{"compound": "CdGeS₄Tl₂", "space_group": "I4̄2m", "method": "TM", "mean electron mass [m_e]": 0.46}
{"compound": "La₂O₅Si", "space_group": "C2/c", "system": "-3% (001) biaxial strain", "method": "r2SCAN", "mean electron mass [m_e]": 0.82}
{"compound": "Zn3SiGe2C3S3", "space_group": "P31c", "method": "PBEsol", "mean electron mass [m_e]": 0.34}
{"compound": "Br₂IRb", "space_group": "R3̄m", "method": "HSE06", "mean electron mass [m_e]": 0.77}